PBEsol on r2SCAN+rVV10 geometries predicts that a Wulff-shaped particle of α-PbO2-type (Pbcn) TiO2 (chemical potential of water -1.5 eV, referenced to the energy of a free H2O molecule at 0 K, from bulk and surface energies alone) (remark: the same calculation in r2SCAN+rVV10 missed its lab check; probably wrong, as the bulk phases come out in the wrong order) has an equivalent sphere diameter above which it is more stable than the rutile (P42/mnm) phase (at that phase's density) of 24 nm.